The (110) face of Fe-Co-Ni compound FeCoNi$_4$ in Pmm2, no. 25 (8.0 Å thin film) was studied in PBEsol, where its surface energy γ equals 2.38 J m-2. the Dy-Cu-Ga compound Dy$_2$CuGa in P4/mmm, no. 123 was studied in MACE-MPA-0 (machine-learned potential) (remark: not the ground state), where its V/N equals 21.9 A^3/atom.